First-principles data

| formula | system | method | remark | result |
|---|---|---|---|---|
| amorphous indium gallium zinc oxide with an atomic ratio of In:Ga:Zn = 5:1:6 | In atom (neighbours O at 2.06, 2.10, 2.20 and 2.28 Å; H at 1.80 Å; nearest metal Zn at 2.97 Å; 1.8 Å from the defect) at an O vacancy holding one H (charge +1; as H on metal; the missing O was bonded to 2 In and 2 Zn; nearest metals Zn at 2.0 Å, In at 2.3 Å, Zn at 2.4 Å, In at 2.5 Å and Zn at 2.9 Å) | HSE06 ΔSCF on r2SCAN geometries | not checked against measurements; a learned potential made the glass; without the cell's charged background, about 0.2 eV higher per unit of positive charge | core-electron binding energy shift ΔCEBE of In 3d from the In mean in the defect-free film 0.11 eV |
| InGaZnO4 in a low-density amorphous state at 4.75 g/cm³ | In atom (neighbours O at 2.13, 2.15, 2.24 and 2.26 Å; H at 1.86 Å; nearest metal Zn at 3.11 Å; 1.86 Å from the defect) at interstitial H (charge -1; as H on metal; nearest metals In at 1.9 Å, Zn at 1.9 Å, In at 2.3 Å, Ga at 3.1 Å and In at 3.3 Å) | HSE06 ΔSCF on r2SCAN geometries | not checked against measurements; a learned potential made the glass; usually not the lowest form at this charge; includes a lasting rearrangement of the glass; without the cell's charged background, about 0.2 eV higher per unit of positive charge | core-electron binding energy shift ΔCEBE of In 3d from the In mean in the defect-free film 0.48 eV |
| amorphous indium gallium zinc oxide with an atomic ratio of In:Ga:Zn = 2:1:2 | In atom (with a share of the trapped electrons; neighbours O at 2.15, 2.19, 2.19 and 2.19 Å; nearest metal Zn at 2.76 Å; 1.76 Å from the defect) at an O vacancy (charge 0; the missing O was bonded to 1 In, 1 Ga and 1 Zn; nearest metals Zn at 1.7 Å, In at 1.8 Å, Ga at 2.4 Å, Zn at 2.9 Å and In at 3.2 Å) | r2SCAN ΔSCF | not checked against measurements; a learned potential made the glass | core-electron binding energy shift ΔCEBE of In 3d from the In mean in the defect-free film -0.58 eV |
| amorphous indium gallium zinc oxide with an atomic ratio of In:Ga:Zn = 1:1:2 | In atom (neighbours O at 2.07, 2.08, 2.25 and 2.26 Å; H at 1.71 Å; nearest metal Zn at 2.96 Å; 1.71 Å from the defect) at an O vacancy holding two H (charge 0; as two H on metals; the missing O was bonded to 2 In and 2 Zn; nearest metals Zn at 2.1 Å, Zn at 2.2 Å, In at 2.2 Å, In at 2.5 Å and Zn at 3.5 Å) | r2SCAN ΔSCF | not checked against measurements; a learned potential made the glass | core-electron binding energy shift ΔCEBE of In 3d from the In mean in the defect-free film 0.19 eV |
| amorphous In-Ga-Zn oxide (In:Ga:Zn = 4:2:3) | In atom (neighbours O at 2.09, 2.11, 2.12, 2.15 and 2.17 Å; nearest metal Zn at 3.07 Å; 3.59 Å from the defect) at interstitial H (charge +1; as a hydroxyl; nearest metals Zn at 2.3 Å, In at 2.6 Å, In at 2.6 Å, Zn at 2.6 Å and In at 3.0 Å) | r2SCAN ΔSCF | not checked against measurements; a learned potential made the glass; the structure isn't a minimum in HSE06; includes a lasting rearrangement of the glass; without the cell's charged background, about 0.2 eV higher per unit of positive charge | core-electron binding energy shift ΔCEBE of In 3d from the In mean in the defect-free film -0.15 eV |
| amorphous indium gallium zinc oxide with an atomic ratio of In:Ga:Zn = 3:1:2 | In atom (neighbours O at 2.12, 2.12, 2.20 and 2.20 Å; H at 1.84 Å; nearest metal Ga at 3.19 Å; 1.84 Å from the defect) at an O vacancy holding two H (charge +2; as one H on metal and a hydroxyl; the missing O was bonded to 2 In, 1 Ga and 1 Zn; nearest metals In at 2.0 Å, In at 2.2 Å, Ga at 2.2 Å, Zn at 2.9 Å and Ga at 3.4 Å) | r2SCAN ΔSCF | not checked against measurements; a learned potential made the glass; without the cell's charged background, about 0.2 eV higher per unit of positive charge | core-electron binding energy shift ΔCEBE of In 3d from the In mean in the defect-free film 0.50 eV |
| amorphous Al2O3 film on amorphous InGaZnO4 | In atom (bonded to 3 O at 2.06 to 2.19 Å and 1 N at 2.16 Å; bonded to the added N; 1.0 Å into the amorphous Al2O3 from the interface) at an O vacancy with added N (charge -1; 2.6 Å into the amorphous Al2O3 from the interface) in a stack | PBEsol ΔSCF on HSE06 geometries | atoms' shifts narrowly missed their lab check; one small model of the interface; includes a wider rearrangement of the stack | In 3d BE shift vs. the same atom without the defect 0.17 eV; In 3d chemical shift due to initial-state effects, relative to the same atom in the defect-free system 0.30 eV; In 3d chemical shift due to final-state effects, relative to the same atom in the defect-free system -0.13 eV |
| In2O3 in the amorphous phase | In atom (neighbours O at 2.12, 2.16, 2.17, 2.20 and 2.33 Å; H at 1.90 Å; nearest metal In at 3.21 Å; 1.9 Å from the defect) at an O vacancy holding two H (charge 0; as two H on metals; the missing O was bonded to 4 In; nearest metals In at 2.0 Å, In at 2.2 Å, In at 2.3 Å, In at 2.6 Å and In at 3.7 Å) | LAK ΔSCF on r2SCAN geometries | not checked against measurements; a learned potential made the glass | core-electron binding energy shift ΔCEBE of In 3d from the In mean in the defect-free film 0.13 eV |
| amorphous indium gallium zinc oxide with an atomic ratio of In:Ga:Zn = 10:1:1 | In atom (neighbours O at 2.06, 2.12, 2.21, 2.24, 2.24 and 2.63 Å; nearest metal In at 3.23 Å; 2.68 Å from the defect) at interstitial H (charge +1; as a hydroxyl; nearest metals In at 2.7 Å, In at 2.7 Å, In at 2.8 Å, In at 2.8 Å and In at 2.9 Å) | LAK ΔSCF on r2SCAN geometries | not checked against measurements; a learned potential made the glass; without the cell's charged background, about 0.2 eV higher per unit of positive charge | core-electron binding energy shift ΔCEBE of In 3d from the In mean in the defect-free film 0.40 eV |
| amorphous ternary oxide containing indium and zinc in a mole ratio of 1 to 1 | In atom (with a share of the trapped electrons; neighbours O at 2.10, 2.13, 2.19 and 2.21 Å; nearest metal Zn at 2.91 Å; 2.13 Å from the defect) at an O vacancy holding one H (charge -1; as H on metal; the missing O was bonded to 4 In; nearest metals In at 1.9 Å, In at 2.1 Å, In at 2.3 Å, In at 2.6 Å and Zn at 3.1 Å) | HSE06 ΔSCF on r2SCAN geometries | not checked against measurements; a learned potential made the glass; it may ionize in a larger cell; metals trap two of the electrons, and in HSE06 such forms are almost never as stable as charge +1; without the cell's charged background, about 0.2 eV higher per unit of positive charge | core-electron binding energy shift ΔCEBE of In 3d from the In mean in the defect-free film -0.14 eV |
| amorphous ternary oxide containing indium and gallium in a mole ratio of 2 to 1 | In atom (neighbours O at 2.09, 2.10, 2.16 and 2.16 Å; H at 1.91 Å; nearest metal In at 3.19 Å; 1.91 Å from the defect) at interstitial H (charge -1; as H on metal; nearest metals In at 1.9 Å, In at 1.9 Å, Ga at 2.5 Å, Ga at 2.6 Å and In at 3.2 Å) | r2SCAN ΔSCF | not checked against measurements; a learned potential made the glass; usually not the lowest form at this charge; includes a lasting rearrangement of the glass; without the cell's charged background, about 0.2 eV higher per unit of positive charge | core-electron binding energy shift ΔCEBE of In 3d from the In mean in the defect-free film 0.46 eV |
| amorphous indium gallium zinc oxide with an atomic ratio of In:Ga:Zn = 2:1:1 | In atom (with a share of the trapped electrons; neighbours O at 2.08, 2.17, 2.18 and 2.22 Å; nearest metal Zn at 2.65 Å; 1.86 Å from the defect) at an O vacancy (charge 0; the missing O was bonded to 3 In and 1 Zn; nearest metals Zn at 1.8 Å, In at 1.9 Å, In at 2.1 Å, In at 2.2 Å and In at 3.6 Å) | HSE06 ΔSCF on r2SCAN geometries | not checked against measurements; a learned potential made the glass; includes a lasting rearrangement of the glass | core-electron binding energy shift ΔCEBE of In 3d from the In mean in the defect-free film -0.51 eV |
| amorphous In-Ga-Zn oxide (In:Ga:Zn = 3:2:1) | In atom (with a share of the trapped electrons; neighbours O at 2.15, 2.22, 2.26, 2.27 and 2.30 Å; nearest metal In at 2.81 Å; 2.7 Å from the defect) at interstitial H (charge -1; as a hydroxyl; nearest metals Zn at 2.3 Å, Ga at 2.5 Å, In at 2.7 Å, In at 2.7 Å and In at 2.7 Å) | LAK ΔSCF on r2SCAN geometries | not checked against measurements; a learned potential made the glass; it may ionize in a larger cell; metals trap two of the electrons, and in HSE06 such forms are almost never as stable as charge +1; includes a lasting rearrangement of the glass; without the cell's charged background, about 0.2 eV higher per unit of positive charge | core-electron binding energy shift ΔCEBE of In 3d from the In mean in the defect-free film -0.52 eV |
| amorphous ternary oxide containing indium and gallium in a mole ratio of 1 to 1 | In atom (neighbours O at 2.12, 2.12, 2.14 and 2.27 Å; H at 1.78 and 2.34 Å; nearest metal Ga at 3.07 Å; 1.78 Å from the defect) at an O vacancy holding two H (charge 0; as two H on metals; the missing O was bonded to 2 In and 1 Ga; nearest metals Ga at 1.9 Å, In at 2.1 Å, In at 2.2 Å, Ga at 3.6 Å and In at 3.7 Å) | HSE06 ΔSCF on r2SCAN geometries | not checked against measurements; a learned potential made the glass | core-electron binding energy shift ΔCEBE of In 3d from the In mean in the defect-free film -0.17 eV |
| amorphous HfO2 film on amorphous InGaZnO4 | In atom (bonded to 4 O at 2.01 to 2.18 Å; 2.4 Å from the defect's centre; 1.5 Å into the amorphous InGaZnO4 from the interface) at an O vacancy with added F (charge +1; 2.6 Å into the amorphous InGaZnO4 from the interface) in a stack | HSE06 ΔSCF | atoms' shifts narrowly missed their lab check; one small model of the interface; includes a wider rearrangement of the stack | In 3d BE shift vs. the same atom without the defect 0.45 eV |
| amorphous indium gallium zinc oxide with an atomic ratio of In:Ga:Zn = 3:1:1 | In atom (neighbours O at 2.09, 2.12, 2.19, 2.21, 2.26 and 2.31 Å; nearest metal In at 3.16 Å; 2.73 Å from the defect) at interstitial H (charge +1; as a hydroxyl; nearest metals In at 2.5 Å, Ga at 2.6 Å, In at 2.7 Å, In at 2.7 Å and In at 2.8 Å) | LAK ΔSCF on r2SCAN geometries | not checked against measurements; a learned potential made the glass; without the cell's charged background, about 0.2 eV higher per unit of positive charge | core-electron binding energy shift ΔCEBE of In 3d from the In mean in the defect-free film 0.11 eV |